Crystal & Space group & Case & Functional & Computed smallest direct gap [eV] & experimental value \\
\hline
tungsten trisulfide (WS$_{3}$) & P2$_{1}$/c & - & r²SCAN0 & 2.365 & - \\
TiGe$_{3}$O$_{8}$ & C2/m & - & r2SCAN meta-GGA & 2.321 & - \\
RbAgCl$_{2}$ & P4/mmm & - & HSE06@PBE & 3.784 & - \\
rutile titanium dioxide & P4$_{2}$/mnm & +1% equibiaxial strain in (001) & HSE06 hybrid DFT & 3.388 & unstrained TiO2 (rutile, P42/mnm): smallest direct gap = 3.2 eV \\
Ga$_{2}$AlAsSb$_{2}$ & Imm2 & -2% equibiaxial strain in (001) & r2SCAN meta-GGA & 0.599 & - \\
Al$_{5}$InSb$_{6}$ & P31m & +1% equibiaxial strain in (0001) & GLLB-SC & 1.531 & - \\
ordered RbCl$_{0.5}$Br$_{0.5}$ & P4mm & - & HSEsol & 5.233 & - \\
CuInBr4 & C2/m & - & PBE+D3 & 0.222 & - \\
Ga$_{3}$PAs$_{2}$ & Pmm2 & - & HSE06@PBE & 1.738 & - \\
ScPb$_{2}$TaO$_{6}$ & Pmm2 & uniaxial [100] strain of -1% & r2SCAN meta-GGA & 3.289 & - \\
La$_{2}$LuTaO$_{7}$ & Cmmm & - & HSE06 hybrid DFT & 4.413 & - \\
NaPSeTe & P3m1 & - & HSE06@PBE & 0.336 & - \\
NaICl2 & R-3m & - & HSE06@PBE & 3.368 & - \\
Ba$_{2}$MgF$_{6}$ & P-3m1 & - & TPSS & 6.087 & - \\
Ge$_{2}$As$_{2}$Te$_{5}$ & P-3m1 & -1.2% equibiaxial strain in (0001) & DFT-LDA & 0.400 & - \\
SnGe$_{2}$Te$_{3}$ & Cm & -1% equibiaxial strain in (100) & r2SCAN meta-GGA & 0.441 & - \\